[HSE06+D3(BJ)] C₂₆H₁₂Se₈ (P-1), on the lattice of C26H12S8: m_e* = 1.98 m₀